According to revTPSS, tetragonal RuRhAl2 in No. 123 has an energy of mixing from RhAl and RuAl in the Pm-3m structure of -44.81 meV/atom.